First-principles data

1. 2H-WSe2 (P63/mmc) doped on the Se site to P/(P + Se) = 6.25% (2.0×10²¹ cm⁻³), ordered uncharged dopants in a bulk layered crystal, r2SCAN+rVV10-optimized lattice of the undoped material, spin-orbit effects ignored: HSE06 on r²SCAN+rVV10 geometries (remark: this method missed its lab check) optical (conductivity) effective mass of holes in the c direction (undoped host, RBA, same carrier density) 1.50 m₀, optical (conductivity) effective mass of holes normal to the c axis (undoped host, RBA, same carrier density) 0.687 m₀
2. R3m-phase InGaZnO4 doped on the O site at F/(F + O) = 2.78 at.% (1.4×10²¹ F atoms/cm³), crystal with Ga and Zn in separate layers, periodic array of neutral dopants, site beside 1 Ga and 3 Zn, at the undoped r2SCAN lattice, site symmetry m, no spin-orbit coupling: r²SCAN (remark: the same calculation in HSE06 missed its lab check; another form is close in energy, and other methods may prefer it) c-axis optical effective mass of the undoped host at the same electron density in the rigid-band approximation 0.519 m₀, optical effective mass perpendicular to the c axis (undoped host, rigid bands, same electron concentration) 0.444 m₀